Formula & System & Theory & Remark & Segregation energy from a substitutional site in bulk Mo (negative if bound) [eV] \\
\hline
In at a Σ = 7 (321)[-111] symmetric tilt boundary in BCC Mo & solute on the Mo site 0.8 Å away from the interface plane, boundary area of 0.93 nm² per solute atom & DFT (r2SCAN) & this method missed its lab check & -0.67 \\